Calculated properties

DFT (LDA) run on sphalerite (ZnS), -1% uniaxial deformation along [001] finished: computed band-gap energy = 1.87 eV [lab value: unstrained ZnS (sphalerite, F-43m): band gap = 3.7 eV (0 K)]
rVV10 run on CdTlFBr2 (space group P21/m) finished: computed band-gap energy = 2.83 eV
HSE12 run on Ta4AgPd5 (space group Cmmm) finished: computed band-gap energy = 0.00 eV
DFT-HSE06 run on ordered Ga0.75Al0.25N (space group P-43m) finished: computed band-gap energy = 3.63 eV [lab value: Ga0.75Al0.25N (alloy, amorphous): optical gap = 4.1 eV (film, from transmission cutoff near 300 nm, UV-visible transmission)]